First-principles data

Lu2Cr3O12 (P1) by r2SCAN+U -> ΔH_f -2.3 eV atom⁻¹